Simulation summary

We ran r2SCAN on HSE06 geometries on C on B's site in h-BN [P63/mmc] (at the measured lattice, charge 0, spin 1/2, about C3v symmetry, nucleus: B with 3 N at 1.44 Å, 4.34 Å from the atom with the most spin, mean of 3 alike) (remark: in a test radical the isotropic part was over 25% off the all-electron value) and found that its isotropic ¹¹B hyperfine coupling a is 0.33 MHz and its axial ¹¹B hyperfine coupling b (A∥ = a + 2b) is -0.41 MHz.

We ran DD-PBE0 on HSE06 geometries on a pair made of substitutional Mg on the Si site and substitutional B on the Si site in α-quartz SiO2 [#154] (charge -2, spin 1/2, about C1 symmetry, nucleus: B with 4 O at 1.44 to 1.47 Å, part of the defect, 1.47 Å from the atom with the most spin) and found that its isotropic ¹¹B hyperfine coupling a is -22.5 MHz, its axial ¹¹B hyperfine coupling b (A∥ = a + 2b) is 4.23 MHz, its quadrupole coupling eQVzz/h of ¹¹B is -0.33 MHz and its net spin on the atom (in its Voronoi cell) is -0.012 electrons.

We ran DD-PBE0 on HSE06 geometries on a pair made of substitutional B on the Si site and substitutional B on the C site in 4H-SiC [#186] (4H polytype, charge -1, spin 1/2, on the hexagonal site of Si and the quasi-cubic site of C, about Cs symmetry, nucleus: B with 3 Si at 1.93 to 1.94 Å and 1 B at 2.05 Å, part of the defect and with the most spin) and found that its isotropic ¹¹B hyperfine coupling a is 48.8 MHz, its axial ¹¹B hyperfine coupling b (A∥ = a + 2b) is 24.2 MHz, its quadrupole coupling eQVzz/h of ¹¹B is 2.38 MHz and its net spin on the atom (in its Voronoi cell) is 0.356 electrons.

We ran PBEsol on HSE06 geometries on substitutional B on the Si site in β-Si3N4 (charge 0, spin 1/2, about Cs symmetry, nucleus: B with 4 N at 1.57 to 1.74 Å, part of the defect, 1.74 Å from the atom with the most spin) and found that its isotropic ¹¹B hyperfine coupling a is -9.10 MHz, its axial ¹¹B hyperfine coupling b (A∥ = a + 2b) is 1.09 MHz, its quadrupole coupling eQVzz/h of ¹¹B is 0.93 MHz and its net spin on the atom (in its Voronoi cell) is -0.007 electrons.

We ran r2SCAN on HSE06 geometries on a pair made of a lattice vacancy and B at a substitutional site in diamond cubic Si (charge -1, spin 1, about C3v symmetry, nucleus: B with 3 Si at 2.04 Å, part of the defect, 4.16 Å from the atom with the most spin) (remark: in a test radical the isotropic part was over 25% off the all-electron value) and found that its isotropic ¹¹B hyperfine coupling a is -0.37 MHz and its axial ¹¹B hyperfine coupling b (A∥ = a + 2b) is -0.34 MHz.